DFT results

crystal & symmetry & functional & hull distance [meV/atom] & atomization energy per atom [eV/atom] & mass per unit volume [g/cm³] \\
\hline
orthorhombic RbLi6(BO3)2F & Pnma & DFT-r2SCAN & 5 & 5.00 & 2.56 \\